Simulation summary

Q: What does r²SCAN give for TiNBr (space group P4/nmm, #129)?
A: The electronic permittivity by r2SCAN is 6.34.

Q: What does r²SCAN give for BeSiAsP (space group Pmm2, #25)?
A: The electronic permittivity by r2SCAN is 9.22.

Task: estimate the r²SCAN result for YBi2AlO6 (space group R3, #146).
Answer: electronic permittivity by r2SCAN 5.28

Q: What does r²SCAN give for Al2PON3 (space group P2_1/m, #11)?
A: The electronic permittivity by r2SCAN is 3.60.

Q: What does r²SCAN give for CaFe2O4-type CaGa2O4?
A: The electronic permittivity by r2SCAN is 3.97.

Task: estimate the r²SCAN result for Be3Sn2P4Se (space group I-4m2, #119).
Answer: electronic permittivity by r2SCAN 8.75

Q: What does r²SCAN give for AlSb (space group P6_3mc, #186)?
A: The electronic permittivity by r2SCAN is 10.13.
Experimentally, AlSb (zincblende, F-43m) has an electronic permittivity of 10.24 (from refractive index).

Q: What does r²SCAN give for Cs2Ga2O(AsO4)2 (space group P-1)?
A: The electronic permittivity by r2SCAN is 2.70.

Q: What does r²SCAN give for Lu2O3 (space group R-3c, #167)?
A: The electronic permittivity by r2SCAN is 3.97.
Experimentally, Lu2O3 (Ia-3) has an electronic permittivity of 4.

Q: What does r²SCAN give for Na5AgP6O18 (space group P1)?
A: The electronic permittivity by r2SCAN is 2.42.

Q: What does r²SCAN give for WO3 (space group P21/c)?
A: The electronic permittivity by r2SCAN is 5.24.
As measured, WO3 (phase not stated) has an electronic permittivity of 5 (298 K, evaporated film).

Q: What does r²SCAN give for MgBeS2 (space group Pca2_1, #29)?
A: The electronic permittivity by r2SCAN is 4.36.

Task: estimate the r²SCAN result for ilmenite-type NaNbO3 (space group R-3, #148).
Answer: electronic permittivity by r2SCAN 3.75

Q: What does r²SCAN give for wolframite-type GaTaO4 (space group P2/c)?
A: The electronic permittivity by r2SCAN is 4.62.

Q: What does r²SCAN give for AlNbO4 (space group I41md)?
A: The electronic permittivity by r2SCAN is 4.77.

Task: estimate the r²SCAN result for BeB2S4 (space group I-4).
Answer: electronic permittivity by r2SCAN 6.05